crystal  case  functional  remark  result
Ru (10-10), bare  bis(ethylcyclopentadienyl)ruthenium adsorbed on a full inhibitor layer of aniline (bound by aniline → C6H6N* + ½ H2; 3.3 per nm²), lateral cell area 0.92 nm², under 10 Pa of gas  transition-state theory on r2SCAN+rVV10  not checked against measurements; crowded by its periodic images; r2SCAN+rVV10's magnetism here may be an artefact; with estimated vibrations  log10 of the equilibrium fractional coverage by the intact molecule, ignoring reactions (250 °C) -5.1
amorphous SiO2 with 4.1 OH/nm²  reaction O-H* + RuCpEt(CO)2 → O-Ru(C5H5)(CO)2* + C2H6 (RuCpEt(CO)2 = dicarbonyl(cyclopentadienyl)(ethyl)ruthenium) at a full inhibitor layer of bis(dimethylamino)dimethylsilane (bound by SiMe2(NMe2)2 + H* → SiC4H12N* + C2H7N; 2.1 per nm²), lateral cell area 1.45 nm², under 10 Pa of gas  transition-state theory on ωB97M-V//r2SCAN+rVV10  not checked against measurements; a structure isn't fully relaxed; from a constrained structure, not a true saddle; one patch of a glass that a learned potential made; the slab has a lower form; with estimated vibrations  log10 of the rate constant of the reaction from the adsorbed state in s⁻¹ (250 °C) -21.5
Cu (111), bare  Si2Cl6 adsorbed on a full inhibitor layer of aniline (bound by aniline → C6H6N* + ½ H2; 5.4 per nm²), lateral cell area: 1.48 nm²  r2SCAN+rVV10  -  shortest distance from the molecule's Cl to an inhibitor's H 2.80 Å; height of the precursor's Si above the undisturbed layer's top heavy atom 4.0 Å; net Bader charge of the adsorbed molecule 0.00 e
OH-covered m-HfO2(-111) (terminal hydroxyls: 2.3 nm⁻², bridging hydroxyls: 2.3 nm⁻²)  reaction RuCp2 → Ru(C5H5)* + C5H5* (RuCp2 = bis(cyclopentadienyl)ruthenium), lateral cell area 1.31 nm², under 10 Pa of gas  transition-state theory on HSE06-D3(BJ)//r2SCAN+rVV10  r2SCAN+rVV10 missed its lab check on sticking probabilities; the adsorbed and transition states count from slightly different forms of the surface; with estimated vibrations  log10 of the rate constant of the reaction from the adsorbed state in s⁻¹ (250 °C) -6.7